Simulation summary

DFT-r2SCAN run on ZrTiNi₂Si₂ (R3m, #160) finished: elastic stiffness c13 = 99.71 GPa, elastic stiffness c33 = 284.0 GPa, elastic stiffness c44 = 93.47 GPa, νH = 0.254, polycrystalline longitudinal sound velocity = 7.129 km/s, transverse wave speed cT in a polycrystalline solid = 4.093 km/s
DFT-HSE06 run on Pd₂Ga (C2/m, #12) finished: compression modulus = 154 GPa
BEEF-vdW run on SnCu₃O₄ (Fmm2, #42) finished: density of states within about 0.4 eV of the Fermi energy = 0.756 states/eV per atom, spin polarization near the Fermi level = -31.91 %, largest on-site spin moment = 0.233 μ_B
DFT-HSE06 run on PdNi₃B₂ (Fmm2, #42), +2% uniaxial strain along [100] finished: density of states within about 0.2 eV of the Fermi energy = 0.343 states/eV per atom